* Pt2Si (I4/mmm), stoichiometric crystal: PBEsol + transition-state theory with r2SCAN vibrations (remark: the same calculation in r2SCAN missed its lab check on diffusion in compounds; a lower path may exist) Arrhenius activation energy of the c-axis mass-transport diffusion coefficient of Pt (not the tracer coefficient) at 300 °C 3.34 eV, log10 of the mass-transport (non-tracer) diffusion coefficient of Pt along the c axis in cm²/s at 100 °C -43.5, log10 of the mass-transport (non-tracer) diffusion coefficient of Pt along the c axis in cm²/s at 300 °C -28.4, log10 of the mass-transport (non-tracer) diffusion coefficient of Pt along the c axis in cm²/s at 400 °C -24.0